Simulation summary

4H-SiC [P63mc], interstitial C next to interstitial C, 4H polytype, charge +2, Cs symmetry, local vibrational mode: the highest of 4, shared by the defect's C and C
functional: r2SCAN meta-GGA
harmonic vibrational frequency shift on substituting ¹³C for both ¹²C atoms of the defect: -64.4 cm⁻¹
harmonic isotope shift ν(¹³C) − ν(¹²C) for one C neighbor 1.36 Å from the defect's C: -6.3 cm⁻¹

SiO2/strained-Si0.75Ge0.25(001) (in-plane lattice constant of Si), O vacancy (charge 0; 5.6 Å into the amorphous SiO2 from the interface; nearest its centre are Si at 1.3 Å, Si at 1.4 Å and O at 2.3 Å) in a stack
functional: PBEsol on HSE06 geometries
remark: atoms' shifts narrowly missed their lab check; one small model of the interface; the alloy is an ordered stand-in
defect-induced Si 2p BE shift in the initial-state approximation (one atom, 3.6 Å from the defect center): 0.13 eV
defect-induced O 1s BE shift in the initial-state approximation (one atom, 3.6 Å from the defect center): -0.03 eV
defect-induced Si 2p BE shift in the initial-state approximation (one atom, 3.9 Å from the defect center): 0.00 eV
defect-induced O 1s BE shift in the initial-state approximation (one atom, 3.9 Å from the defect center): 0.03 eV
defect-induced O 1s core-level binding energy shift (initial-state approximation, mean of 2 atoms at 4.0 Å from the defect centre): 0.07 eV
defect-induced initial-state Si 2p binding-energy shift for one atom 4.0 Å from the defect center (lower-valued of 2 site types at that distance): 0.00 eV

N dopant at the O site of amorphous In-Zn-O with cation ratio In:Zn = 5:1, O site originally coordinated by three In at 2.09, 2.14 and 2.19 Å, Fermi level at the CBM, relative to ½N2 and ½O2
functional: DD-PBE0
remark: a learned potential made the glass; not checked against measurements, and a related check on crystals missed; one site in one model
energy required to form the defect in charge state +1: 4.72 eV
energy required to form the defect in charge state -1: 4.50 eV

gaseous InMe(dmp), name: (3-dimethylaminopropyl)(methyl)indium
functional: ωB97X-D3(BJ)
zero-point energy correction: 5.558 eV

a Si dangling bond (backed by three N) near the interface of Si3N4 on the polar faces of GaN, 5.1 Å into the amorphous Si3N4 from interface 2, the N face, (000-1), of GaN against Si3N4, total charge 0, reaction: Si-H + H′2 → Si-H′ + HH′
functional: HISS
remark: one path at one site in one model; not checked against measurements
initial-state energy relative to the isolated neutral passivated site and gas-phase H2: 0.43 eV
E_FS relative to isolated neutral passivated site + H2(g): 0.43 eV

Hf0.5Zr0.5O2 (Pca2₁), uniform switching with polar-spacer interchange, (111) film, ε_biax = +2%, one quasirandom Hf16Zr16O64 cell
functional: HSE06 on r²SCAN+rVV10 geometries
remark: not checked against measurements; may be too low, as this method's own top may lie elsewhere; another path to the same state is lower
polarization switching barrier: 29.4 meV per formula unit

(0001) face of beta-Si3N4 bearing, per square nanometer, 6.0 F and 6.0 NH, then modified by adsorption of 4.0 HF per square nanometer, 1.50 nm² slab cell
functional: r²SCAN+rVV10
remark: a rebuilt layer, which a real surface needn't reach
Q_Bader (mean) of added H bound to 1 N: 0.42 e
mean bonded H-N interatomic distance, added H attached to 1 N: 1.009 Å

gaseous SrCl2⁺, doublet, cation of: strontium dichloride
functional: ωB97X-D3(BJ)
ω_harm (mode 1 of 3, numbered by increasing wavenumber): 219 cm⁻¹
ω_harm (mode 2 of 3, numbered by increasing wavenumber): 229 cm⁻¹
ω_harm (mode 3 of 3, numbered by increasing wavenumber): 325 cm⁻¹

InGaZnO4 with an amorphous structure, O atom (of a hydroxyl; neighbours Zn at 2.00 Å (which has 4 O), In at 2.17 Å (3 O); H at 0.976 Å; 0.98 Å from the defect) at interstitial H (charge -1; as a hydroxyl; nearest metals In at 2.6 Å, Zn at 2.6 Å, Ga at 2.7 Å, Ga at 2.8 Å and In at 3.0 Å)
functional: r2SCAN meta-GGA
remark: not checked against measurements; a learned potential made the glass; metals trap two of the electrons, and in HSE06 such forms are almost never as stable as charge +1; includes a lasting rearrangement of the glass; without the cell's charged background, about 0.2 eV higher per unit of positive charge; with the core hole its sign may differ
initial-state O 1s binding energy relative to the average for oxygen in the defect-free film: -0.20 eV
O 1s binding energy shift in the initial-state approximation, relative to the same atom without the defect: 0.37 eV

rhombohedral LAO [R-3c, rhombohedral], La vacancy (V_La), lowest-energy configuration for each charge state
functional: DD-r²SCAN
remark: rough, as the host's stress is far from linear; not checked against measurements
pressure derivative of the (-2/-3) level position above the valence-band maximum: -1 meV/GPa
pressure coefficient of the (-2/-3) transition level relative to the conduction band, as depth below the CBM: -7 meV/GPa

Rh(111) with adsorbed CH2OH
functional: RPBE//rev-vdW-DF2
remark: the same calculation in rev-vdW-DF2 missed its lab check
formation energy (gas-phase references: CH4, H2O, H2): 1.75 eV

HfO2:(In,Nb) in the polar Pca2₁ phase, on 3.12% and 3.12% of cation sites respectively, fully relaxed, single Hf30InNbO64 SQS
functional: r²SCAN+rVV10
effective CN of O: 3.4
average length of bonds to O: 2.128 Å

Y,Gd-codoped polar orthorhombic (Pca2_1) Hf0.5Zr0.5O2 with Y on 3.12% and Gd on 3.12% of the cation sites and compensating vacancies on 1.56% of the O sites, fully relaxed, single Hf15Zr15YGdO63 SQS
functional: DFT-LDA
remark: not checked against measurements
direction-averaged optical permittivity: 5.26

a-Al2O3 slab with 7.2 surface OH per nm², reaction MoCp2H2 → MoH(C5H5)2* + H* (MoCp2H2 = bis(cyclopentadienyl)dihydridomolybdenum), in-plane cell area 1.11 nm²
functional: optB88-vdW//r²SCAN+rVV10
remark: not checked against measurements; one patch of a glass that a learned potential made; the slab has a lower form
reaction energy from the separated reactants to the adsorbed products: 0.53 eV

supported Ni_4 cluster on the θ-TaN(0001) surface with a complete NH layer in the next N positions, most stable structure located, not reacted with the substrate
functional: r²SCAN+rVV10
remark: this method missed its lab check; a lower flat form between the capping groups may have been missed; a much lower form may have been missed; rests on an intact structure that is metastable against reacting with the surface; the program warned about an electronic state; the slab's magnetism may be an artefact; a cluster changed between flat and heaped in this method; the flat form may be barely stable, or a saddle; an idealized termination
binding energy of one atom to the rest of the adsorbed cluster, relative to an isolated adatom (positive if bound): 0.85 eV

a free-standing (110) film of 4 cation layers cut from rutile (P42/mnm) GeO2, 2×1 cell, with 2 H2O taken up on each face per 36 Å² cell
functional: r²SCAN+rVV10
remark: not checked against measurements
mean d(M–O_3c) at the surface: 1.90 Å
average Bader charge of surface O_3c: -1.30 e
mean cation–OH bond distance for 1-fold coordinated OH at the surface: 1.86 Å
mean QTAIM charge of surface OH with 1 nearest-neighbour cation: -0.64 e
⟨M–OH⟩ bond length for surface OH shared by 2 metal centers: 1.93 Å
average Bader charge of surface OH bonded to 2 cations: -0.61 e

Hf-doped β-Ga2O3 (C2/m, 4.17% of Ga sites substituted, 1.6×10²¹ cm⁻³), uncharged dopants in a regular array, each next to 6 oxygen atoms, r2SCAN lattice as before doping, mirror-only site symmetry, SOC ignored
functional: TASK on r²SCAN geometries
remark: the same calculation in HSE06 missed its lab check
Fermi level with the valence band maximum set to zero: 5.382 eV
increase in the optical gap ΔE_g,opt: 1.339 eV
optical effective mass of electrons m*_opt: 0.497 m0
ω_p (unscreened): 2.10 eV

gallium(III) nitride, As–vacancy complex (As_N–V_Ga), charge -2, spin 1/2, about Cs symmetry, nucleus: Ga with 4 N at 1.94 to 1.95 Å, 5.41 Å from the atom with the most spin, mean of 2 alike
functional: DD-PBE0 on HSE06 geometries
⁶⁹Ga quadrupolar coupling constant C_Q: 2.99 MHz
local spin population from Voronoi analysis: 0.003 electrons

reaction Ti(N(CH3)2)2(NH)* → Ti(HN(CH3)2)(N(CH3)2)N* on N/Ti-terminated TiN(100)
functional: harmonic transition-state theory on rev-vdW-DF2
remark: this method missed its lab check on barriers
200 °C forward rate constant, log10(k/s⁻¹): -5.2
300 °C forward rate constant, log10(k/s⁻¹): -1.9
400 °C forward rate constant, log10(k/s⁻¹): 0.3
log10 k_r (s⁻¹) for the reverse reaction at 300 °C: 7.2

C [Fd-3m], Pt on C's site, with the pure elements as reservoirs
functional: rev-vdW-DF2 with HSE06 band edges
remark: not converged with the cell's size; not checked against measurements
defect formation enthalpy with the Fermi energy at midgap: 12.97 eV
favoured charge state with the Fermi energy at the middle of the band gap: 0.00 e

unsupported c-ZrO2(111) film (P-43m, 5 cation layers), H2O uptake: 2 per 45 Å² per face
functional: one-shot HSE06 on r²SCAN+rVV10 orbitals and geometries
remark: not checked against measurements
bulk energy of the parent phase with respect to monoclinic P21/c bulk: 126.6 meV per cation

complex of substitutional C_B and a neighboring H adatom in an isolated h-BN monolayer
functional: HSE06 hybrid DFT
remark: the carrier is lower when delocalised; the conduction band edge is a weakly bound state; such values missed their lab check
(0/-) defect level below the bottom of the conduction band: -0.78 eV

wurtzite AlN with Er on 25% of the cation sites, stress-free, one quasi-random Al36Er12N48 cell, uniform polarization reversal through the layered hexagonal structure
functional: r²SCAN+rVV10
remark: not checked against measurements
polarization switching barrier: 225.9 meV per formula unit
E_reversed − E_initial (dopants fixed in place): 9.6 meV per formula unit
spontaneous polarization P_s (half the switched charge along c): 113.7 μC/cm²

hafnium monosilicide(011) slab [Pnma, orthorhombic], outer planes as cut: Si2/Si2/Hf2/Hf2 at depths of 0.0/0.7/1.5/2.2 Å, axes: 6.9 × 3.8 × 5.2 Å
functional: optB88-vdW//rev-vdW-DF2
remark: not checked against measurements
workfunction: 5.2 eV

the second transition state in the aqueous cleavage of the Si-C bond of Si(OH)3-CH2OH (a cluster model of a low-k film, as made or after a plasma) by water, 3 further explicit waters, in pure water, associative path; at this point: Si-C breaks and H transfer
functional: ωB97M-V/SMD//B3LYP-D4
Wiberg index of the scissile Si–C bond to the leaving group: 0.19
charge of the central Si in Knizia's intrinsic atomic orbital scheme: 1.89 e
IAO partial charge of the leaving carbon atom: -0.63 e

gas-phase reaction MoF4(OH) → MoF3(OH) + F
functional: a collision-limit estimate on CCSD(T)//PBE0-D3(BJ)
remark: not checked against measurements
upper bound on log10(k∞/s⁻¹) at 200 °C: -28.0
upper bound on log10(k∞/s⁻¹) at 300 °C: -20.0
upper bound on log10(k∞/s⁻¹) at 400 °C: -14.4

clean AlN(10-10) slab, C atom (in CH3AlCl; bonded to 3 H and Al) of reacted AlMe2Cl (split into CH3AlCl (on Al and N) and CH3 (on Al)), adsorbed at an areal density of 1.08/nm²
functional: HSE06 ΔSCF on r²SCAN+rVV10 geometries
remark: its lab check passed, but had no case like this; other products may be lower
C 1s BE (vs. E_vac of the adsorbate-free surface, one-point calibration to experiment): 288.38 eV

rock salt AlN with Mg on 16.7% of the cation sites and Hf on 16.7% of the cation sites, stress-free, one quasi-random Al32Mg8Hf8N48 cell
functional: r²SCAN+rVV10
mean net Bader charge of Al: 2.53 e
mean net Bader charge of Hf: 2.39 e
mean net Bader charge of Mg: 1.71 e
mean net Bader charge of N: -2.37 e

a-In–Ga–Zn–O with cation ratio In:Ga:Zn = 1:1:2, Ga atom (bonded to 4 O at 1.84 to 1.91 Å), defect-free quenched configuration #3
functional: HSE06 on r²SCAN geometries
remark: such values missed their lab check; a learned potential made the glass; the sign means little, as η is near 1
⁷¹Ga QCC (C_Q): -11.9 MHz

H-terminated Si(001)-(2×1) with one Ge atom in the nearest equivalent surface site not bonded to the reaction site, reaction H* + H* → H2(g) (recombinative desorption) at the two atoms of one dimer (Si-H and Si-H), in-plane supercell area 2.36 nm²
functional: transition-state theory on HSE06-D3(BJ)//r²SCAN+rVV10
remark: r2SCAN+rVV10 missed its lab check on barriers
base-10 logarithm of the barrier-crossing rate constant in s⁻¹ at 400 °C: -5.9
base-10 logarithm of the barrier-crossing rate constant in s⁻¹ at 600 °C: -1.5
base-10 logarithm of the barrier-crossing rate constant in s⁻¹ at 800 °C: 1.3
base-10 logarithm of the barrier-crossing rate constant in s⁻¹ at 1000 °C: 3.3

bare Ir(111), N atom (bonded to 2 C, and to Ir of the surface) of intact adsorbed pyridine, coverage 0.98 per nm²
functional: r²SCAN ΔSCF on r²SCAN+rVV10 geometries
remark: its lab check passed, but had no case like this
N 1s BE (vs. E_F, one-point calibration to experiment): 397.71 eV

quartz (silicon dioxide) [P3221, trigonal], Al-on-Si substitution (Al_Si), charge +1, spin 1, about C2 symmetry, nucleus: O with 2 Si at 1.59 to 1.64 Å, 2.55 Å from the atom with the most spin, mean of 2 alike
functional: HSE06 hybrid DFT
remark: HSE06, which gave the structure, may spread the hole too far
integrated p spin density inside the atomic PAW sphere: 0.058 electrons